DFT results

| Compound | System | Method | Remark | Result |
|---|---|---|---|---|
| near-interface Ge dangling bond with three Ge back-bonds at GeO₂/Ge(110) | 0.7 Å into the Ge from interface 2 | r²SCAN | one site in one model; the same calculation in HSE06 failed its lab check on Si and SiC | defect effective U parameter centered on charge state 0 0.35 eV |
| a Si vacancy near the interface of SiO2 on Si(111) | 4.7 Å into the Si from interface 2, at a site bonded to 4 Si | TASK | one site in one model; the same calculation in HSE06 missed its lab check | defect effective U parameter centered on charge state 0 1.06 eV; defect effective U parameter centered on charge state -1 0.53 eV |
| Zn_Al near the a-Al₂O₃/a-InGaZn₄O₇ interface | 1.9 Å into the amorphous Al2O3 from interface 2, at a site bonded to 5 O | HISS | one site in one model; involves a charge at which the stack's own anions bond to each other; not converged with the cell's size; the same calculation in HSE06 missed its lab check | defect effective U parameter centered on charge state 0 -1.15 eV |
| Ga_Si substitutional defect near the Si₃N₄/Al₀.₂₅Ga₀.₇₅N interface, polar-face model | 2.8 Å into the amorphous Si3N4 from interface 2, the N face, (000-1), of Al0.25Ga0.75N against Si3N4, at a site bonded to 4 N | HSE06 | one site in one model; not converged with the cell's size; this method missed its lab check | defect effective U parameter centered on charge state -1 3.58 eV; defect effective U parameter centered on charge state -2 -0.80 eV |
| interstitial O near the a-ZrO₂/a-Al₂O₃ interface | 0.9 Å into the amorphous Al2O3 from interface 1, bonded to 2 Al + 1 Zr at charge +2, bonded to 3 Al at charge -2 | r²SCAN | one site in one model; the defect moves or rebonds away from this site; not converged with the cell's size; its depth differs with its charge; the same calculation in HSE06 missed its lab check | defect effective U parameter centered on charge state 0 1.67 eV; defect effective U parameter centered on charge state -1 -1.18 eV |
| interstitial O near the a-HfO₂/a-Al₂O₃ interface | 0.9 Å into the amorphous Al2O3 from interface 2, bonded to 2 O at charge +2, bonded to 2 Al + 2 Hf at charge -2 | r²SCAN | one site in one model; includes a wider rearrangement of the stack; the defect moves or rebonds away from this site; not converged with the cell's size; its depth differs with its charge; the same calculation in HSE06 missed its lab check | defect effective U parameter centered on charge state 0 1.10 eV |
| O vacancy in the near-interface region of SiO₂ on polar-face Al₀.₂₅Ga₀.₇₅N | 2.7 Å into the amorphous SiO2 from interface 2, the N face, (000-1), of Al0.25Ga0.75N against SiO2, at a site bonded to 2 Si | HSE06 | one site in one model; includes a wider rearrangement of the stack; not converged with the cell's size; this method missed its lab check | defect effective U parameter centered on charge state +1 -1.77 eV |
| H_i at the Si₃N₄/GaN interface for both polarities of GaN | 3.7 Å into the GaN from interface 1, the Ga face, (0001), of GaN against Si3N4, bonded to 1 N at charge +1, bonded to 2 Ga at charge -1 | TASK | one site in one model; the H stays a proton, with its electrons on the stack's own atoms; its depth differs with its charge; the same calculation in HSE06 missed its lab check | defect effective U parameter centered on charge state 0 -1.15 eV |
| interstitial C near the interface of SiO2 on 4H-SiC(1-100) | 5.7 Å into the amorphous SiO2 from interface 1, bonded to 1 O + 1 Si at charge +2, bonded to 1 O + 2 Si at charge -2 | TASK | one site in one model; includes a wider rearrangement of the stack; its depth differs with its charge; the same calculation in HSE06 missed its lab check | defect effective U parameter centered on charge state +1 0.21 eV |
| O_i near the Al₂O₃/Al₀.₂₅Ga₀.₇₅N(0001) interface | 0.9 Å into the amorphous Al2O3 from interface 1, the Ga face, (0001), of Al0.25Ga0.75N against Al2O3, bonded to 3 Al at charge +1, bonded to 3 Al at charge -2 | HISS | one site in one model; the defect moves or rebonds away from this site; the same calculation in HSE06 missed its lab check | defect effective U parameter centered on charge state -1 -0.90 eV |
| O interstitial in amorphous In-Ga-Zn-O (In:Ga:Zn = 2:3:1) | at a site where it rests at charge 0 as a peroxide ion, with O bonded to Ga at 2.09 Å, In at 2.26 Å, In at 2.42 Å, and O bonded to In at 2.18 Å, In at 2.28 Å | DD-PBE0 | a learned potential made the glass; not checked against measurements, and a related check on crystals missed; a single hole may be bound too weakly; one site in one model; includes a lasting rearrangement of the glass; a lower form of another sort isn't counted | effective correlation energy U -0.93 eV |
| Zn on Hf's site near the interface of amorphous HfO2 on amorphous InGa3Zn2O8 | 0.9 Å into the amorphous HfO2 from interface 2, at a site bonded to 6 O | HSE06 | one site in one model; includes a wider rearrangement of the stack; involves a charge at which the stack's own anions bond to each other; not converged with the cell's size; this method missed its lab check | defect effective U parameter centered on charge state +1 -0.81 eV; defect effective U parameter centered on charge state 0 1.76 eV |
| interstitial H near the interface of HfO2 on Ga-terminated GaAs(001) | 5.4 Å into the GaAs from interface 2, the lower cation-terminated (001) face of GaAs against HfO2, bonded to 1 As + 1 Ga at charge +1, bonded to 1 Ga at charge -1 | TASK | one site in one model; its depth differs with its charge; the same calculation in HSE06 missed its lab check | defect effective U parameter centered on charge state 0 -0.79 eV |
| near-interface O interstitial in the m-ZrO₂(001)/a-SiO₂ stack | 2.4 Å into the monoclinic ZrO2 from interface 1, bonded to 1 O at charge +2, bonded to 1 Si + 1 Zr at charge -2 | HISS | one site in one model; includes a wider rearrangement of the stack; the defect moves or rebonds away from this site; not converged with the cell's size; its depth differs with its charge; the same calculation in HSE06 missed its lab check | defect effective U parameter centered on charge state +1 -2.10 eV |
| Pt on Si's site near the interface of pseudomorphic Si0.75Ge0.25 on Si(001) | 1.9 Å into the Si from interface 1, at a site bonded to 4 Si | HISS | one site in one model | defect effective U parameter centered on charge state +1 0.31 eV; defect effective U parameter centered on charge state 0 0.64 eV; defect effective U parameter centered on charge state -1 0.44 eV |
| near-interface O vacancy in SiO₂/GaN(1-100) | 4.5 Å into the amorphous SiO2 from interface 1, at a site bonded to 2 Si | r²SCAN | one site in one model; not converged with the cell's size; the same calculation in HSE06 missed its lab check | defect effective U parameter centered on charge state +1 -0.94 eV |
| Ga vacancy near the interface between Al₂O₃ and In₀.₅Ga₀.₅As(110) | 5.0 Å into the In0.5Ga0.5As from interface 1, the upper (110) face of In0.5Ga0.5As against Al2O3, at a site bonded to 4 As | r²SCAN | one site in one model; includes a wider rearrangement of the stack; not converged with the cell's size; the same calculation in HSE06 missed its lab check | defect effective U parameter centered on charge state -2 0.19 eV |
| interstitial H near the a-La₂O₃/a-SiO₂ interface | 4.0 Å into the amorphous La2O3 from interface 1, bonded to 1 La + 1 O at charge +1, bonded to 3 La at charge -1 | HSE06 | one site in one model; includes a wider rearrangement of the stack; the H stays a proton, with its electrons on the stack's own atoms; a charge may be bound only by the small cell; this method missed its lab check | defect effective U parameter centered on charge state 0 -1.52 eV |
| a Si vacancy near the interface of SiO2 on Si0.75Ge0.25(110) strained to Si | 6.5 Å into the Si0.75Ge0.25 from interface 2, at a site bonded to 2 Ge + 2 Si | TASK | one site in one model; the same calculation in HSE06 missed its lab check | defect effective U parameter centered on charge state +1 0.16 eV; defect effective U parameter centered on charge state 0 0.87 eV |
| Ga vacancy point defect near the junction of InP(001) and In₀.₅Ga₀.₅As lattice-coherent with it in the plane | 2.3 Å into the In0.5Ga0.5As from interface 1, at a site bonded to 4 As | TASK | one site in one model; the defect moves or rebonds away from this site; not converged with the cell's size; the same calculation in HSE06 missed its lab check | defect effective U parameter centered on charge state +2 -0.60 eV; defect effective U parameter centered on charge state +1 1.19 eV; defect effective U parameter centered on charge state 0 0.20 eV; defect effective U parameter centered on charge state -1 -1.00 eV; defect effective U parameter centered on charge state -2 0.78 eV |
| Sc on Hf's site near the interface of monoclinic HfO2(001) on amorphous SiO2 | 1.1 Å into the monoclinic HfO2 from interface 2, at a site bonded to 7 O | HISS | one site in one model; involves a charge at which the stack's own anions bond to each other; the same calculation in HSE06 missed its lab check | defect effective U parameter centered on charge state 0 -0.16 eV |
| an Al vacancy near the interface of pseudomorphic Al0.25Ga0.75N on GaN(0001) | 4.2 Å into the Al0.25Ga0.75N from interface 1, the Ga face, (0001), of GaN against Al0.25Ga0.75N, at a site bonded to 4 N | HSE06 | one site in one model; the defect moves or rebonds away from this site; this method missed its lab check | defect effective U parameter centered on charge state +3 0.81 eV |
| O_i near the Al₂SiO₅/GaN(0001) interface | 0.0 Å into the amorphous Al2SiO5 from interface 2, the N face, (000-1), of GaN against Al2SiO5, bonded to 1 Al + 3 Ga at charge +2, bonded to 1 Ga + 2 Si at charge -2 | HISS | one site in one model; its depth differs with its charge; the same calculation in HSE06 missed its lab check | defect effective U parameter centered on charge state 0 2.79 eV |
| Al vacancy in the interfacial region of pseudomorphic Al₀.₅Ga₀.₅N on GaN(0001) | 1.0 Å into the Al0.5Ga0.5N from interface 2, the N face, (000-1), of GaN against Al0.5Ga0.5N, at a site bonded to 4 N | HSE06 | one site in one model; a broken-symmetry spin state; this method missed its lab check | defect effective U parameter centered on charge state 0 0.66 eV |
| an O vacancy near the interface of amorphous Al2O3 on monolayer WSe2 | 3.8 Å into the amorphous Al2O3 from interface 2, at a site bonded to 3 Al | TASK | one site in one model; a nearby site is lower; a lower state of another sort isn't counted; not converged with the cell's size; a lower structure may be missing; the same calculation in HSE06 missed its lab check | defect effective U parameter centered on charge state +1 -0.97 eV |
| interstitial molecular O₂ in amorphous In-Ga-Zn-O with In:Ga:Zn of 1:4:1 | at a site beside a void where it rests at charge 0 as a triplet O2 molecule, with O bonded to no metal, and O bonded to In at 2.50 Å | HSE06 | a learned potential made the glass; not checked against measurements, and a related check on crystals missed; one site in one model | effective correlation energy U 0.22 eV |
| interstitial O near the a-HfO₂/a-In₂O₃ interface | 2.5 Å into the amorphous HfO2 from interface 1, bonded to 2 Hf + 1 O at charge +2, bonded to 3 Hf at charge -2 | r²SCAN | one site in one model; includes a wider rearrangement of the stack; the defect moves or rebonds away from this site; not converged with the cell's size; its depth differs with its charge; the same calculation in HSE06 missed its lab check | defect effective U parameter centered on charge state -1 -1.16 eV |
| O_i near the HfO₂/GaN(0001) interface | 4.4 Å into the amorphous HfO2 from interface 2, the N face, (000-1), of GaN against HfO2, bonded to 3 Hf + 1 O at charge 0, bonded to 4 Hf at charge -2 | HISS | one site in one model; includes a wider rearrangement of the stack; not converged with the cell's size; the same calculation in HSE06 missed its lab check | defect effective U parameter centered on charge state -1 -0.62 eV |
| an O vacancy near the interface of amorphous La2O3 on amorphous HfO2 | 4.3 Å into the amorphous HfO2 from interface 1, at a site bonded to 3 Hf | HSE06 | one site in one model; a nearby site is lower; a lower state of another sort isn't counted; includes a wider rearrangement of the stack; a lower structure may be missing; this method missed its lab check | defect effective U parameter centered on charge state +1 0.64 eV |
| S_O defect near the amorphous HfO₂/1L MoS₂ interface | 1.4 Å into the amorphous HfO2 from interface 2, at a site bonded to 3 Hf | HSE06+D3(BJ) | one site in one model; a nearby site is lower; a lower state of another sort isn't counted; includes a wider rearrangement of the stack; this method missed its lab check | defect effective U parameter centered on charge state +2 2.39 eV |
| H_i in the interfacial region of HfO₂ on Ge(001) | 7.0 Å into the Ge from interface 1, the upper (001) face of Ge against HfO2, bonded to 2 Ge at charge +1, bonded to 1 Ge at charge -1 | TASK | one site in one model; the same calculation in HSE06 missed its lab check | defect effective U parameter centered on charge state 0 -0.22 eV |
| interstitial N near the a-HfO₂/a-InGaZn₄O₇ interface | 0.6 Å into the amorphous HfO2 from interface 2, bonded to 3 O at charge +5, bonded to 1 Hf + 1 In + 1 O + 1 Zn at charge -1 | HSE06 | one site in one model; includes a wider rearrangement of the stack; not converged with the cell's size; its depth differs with its charge; this method missed its lab check | defect effective U parameter centered on charge state +4 0.24 eV; defect effective U parameter centered on charge state +3 0.67 eV; defect effective U parameter centered on charge state +2 0.39 eV |